When solid Ti(C4H12AsClN2)(NMe2)Cl3 (C4H12AsClN2 has SMILES CN(C)[As](Cl)N(C)C) (P21/c phase, molecular solid, 4 formula units in each primitive cell) is calculated with r2SCAN+rVV10//rev-vdW-DF2 (remark: the same calculation in rev-vdW-DF2 missed its lab check on differences between like compounds; melting and decomposition are ignored), the log10 of the vapor pressure in Pa (25 °C) is -6.0, the log10 of the vapor pressure in Pa (125 °C) is -0.4, the log10 of the vapor pressure in Pa (175 °C) is 1.5, the log10 of the vapor pressure in Pa (225 °C) is 3.0 and the sublimation temperature at a vapor pressure of 1 Torr is 468 K.
When solid Tl(C12H28NP2S2) (C12H28NP2S2 has SMILES CC(C)P(=S)(N=P([S-])(C(C)C)C(C)C)C(C)C) (P-1 phase, molecular solid, 2 formula units in each primitive cell) is calculated with PBE0-D4//rev-vdW-DF2 (remark: the same calculation in rev-vdW-DF2 missed its lab check on differences between like compounds; melting and decomposition are ignored; this method overstates metal-organics' vapor pressures, on average over tenfold; the crystal's vibrations may need more k-points), the log10 of the vapor pressure in Pa (25 °C) is -6.1, the log10 of the vapor pressure in Pa (150 °C) is 1.0, the log10 of the vapor pressure in Pa (200 °C) is 2.8, the log10 of the vapor pressure in Pa (250 °C) is 4.2 and the sublimation temperature at a vapor pressure of 1 Torr is 453 K.